Simulation summary

AgMnInS3 [P1]
functional: r²SCAN
remark: doubtful
orientationally averaged effective hole mass (harmonic average): 1.335 m₀